Q: What does r2SCAN give for Hf4GeAs (P4/mcc)?
A: The mean ε2 over 800–2500 nm (interband only, no Drude term) is 25.

Task: estimate the r2SCAN result for TaZn3Ga3 (R-3m).
Answer: mean ε2 over 800–2500 nm (interband only, no Drude term) 21

Q: What does r2SCAN give for MgRh2CuB (P4/mmm)?
A: The mean ε2 over 800–2500 nm (interband only, no Drude term) is 43.

Task: estimate the r2SCAN result for LaYAlSi (Amm2).
Answer: mean ε2 over 800–2500 nm (interband only, no Drude term) 20

Q: What does r2SCAN give for Hf3MnIr2 (Cmmm)?
A: The mean ε2 over 800–2500 nm (interband only, no Drude term) is 20.

Task: estimate the r2SCAN result for Ca3RhC4 (C2/m).
Answer: mean ε2 over 800–2500 nm (interband only, no Drude term) 7.5

Task: estimate the r2SCAN result for CoRh4Zn2Ge (P4/mmm).
Answer: mean ε2 over 800–2500 nm (interband only, no Drude term) 30

Task: estimate the r2SCAN result for SrNiIn3 (I4mm).
Answer: mean ε2 over 800–2500 nm (interband only, no Drude term) 29

Task: estimate the r2SCAN result for TaZn8 (I4/mmm).
Answer: mean ε2 over 800–2500 nm (interband only, no Drude term) 33

Task: estimate the r2SCAN result for YMg2Au8 (C2/m).
Answer: mean ε2 over 800–2500 nm (interband only, no Drude term) 49

Q: What does r2SCAN give for Pd2Au3 (Cmcm)?
A: The mean ε2 over 800–2500 nm (interband only, no Drude term) is 37.

Q: What does r2SCAN+rVV10 give for TaNi2TeSe (Pnma)?
A: The mean ε2 over 800–2500 nm (interband only, no Drude term) is 12.

Q: What does r2SCAN give for Nb2FeB2 (Immm)?
A: The mean ε2 over 800–2500 nm (interband only, no Drude term) is 38.

Q: What does r2SCAN give for Ti3NbAl2 (P-3m1)?
A: The mean ε2 over 800–2500 nm (interband only, no Drude term) is 34.

Q: What does r2SCAN give for Zr2Rh4Pt2B (I4/mmm)?
A: The mean ε2 over 800–2500 nm (interband only, no Drude term) is 24.

Q: What does r2SCAN give for MoNi2B4 (Immm)?
A: The mean ε2 over 800–2500 nm (interband only, no Drude term) is 36.

Q: What does r2SCAN+rVV10 give for La2GaP (Cmcm)?
A: The mean ε2 over 800–2500 nm (interband only, no Drude term) is 12.

Q: What does r2SCAN give for γ-TiCu (P4/nmm)?
A: The mean ε2 over 800–2500 nm (interband only, no Drude term) is 22.

Task: estimate the r2SCAN result for SrMg2RhGa (P4/mmm).
Answer: mean ε2 over 800–2500 nm (interband only, no Drude term) 9.4

Task: estimate the r2SCAN result for BaPt2Si2 (C2/c).
Answer: mean ε2 over 800–2500 nm (interband only, no Drude term) 20

Q: What does r2SCAN give for Y2ScZnN (P4/mmm)?
A: The mean ε2 over 800–2500 nm (interband only, no Drude term) is 16.

Q: What does r2SCAN give for Sc2Ru5B4 (Pbam)?
A: The mean ε2 over 800–2500 nm (interband only, no Drude term) is 17.

Task: estimate the r2SCAN result for Pd6ZnIn (P4/mmm).
Answer: mean ε2 over 800–2500 nm (interband only, no Drude term) 32

Q: What does r2SCAN give for V2RuGe (P21/m)?
A: The mean ε2 over 800–2500 nm (interband only, no Drude term) is 38.